Formula	Space group	System	Method	Electron work function [eV]
Ag2PO4	Fddd	(001) surface, 8.9 Å film	hybrid DFT (HSE06)	7.4
Ba2Pt3	-	(110)-oriented film, about 7 Å thick, with Ag for the outermost Pt	hybrid DFT (HSE06)	2.8
(100) orthorhombic Sc3NiC4 surface	Immm, No. 71	6.8 Å film	DFT (r2SCAN)	3.8
CoSn4	P4/nbm	(100) surface, 6.2 Å film	DFT (r2SCAN)	4.4
(10-10) hexagonal Sc3IrGa2Al3 surface	P-62m, No. 189	23.0 Å film	DFT (r2SCAN)	3.6
(11-20) rhombohedral La4N2O surface	R-3m, No. 166	3.6 Å film	hybrid DFT (HSE06)	2.9
Mg3RhCu2In3	P-62m	(10-10) surface, 6.6 Å film	SOGGA	4.1
UIr3	Pm-3m	(111) surface, 6.9 Å film	hybrid DFT (HSE06)	4.3
(110) monoclinic Pt4CuGa surface	C2/m, No. 12	10.8 Å film	DFT (r2SCAN)	4.9
(11-20) rhombohedral Pt3Cu surface	R-3m, No. 166	5.4 Å film	DFT (PBEsol)	5.3
Cu2SbTe3	Cc	(010) surface, 22.0 Å film	DFT (r2SCAN)	5.0
(110) tetragonal TiHfCN surface	P4/mmm, No. 123	8.8 Å film	BLYP	2.6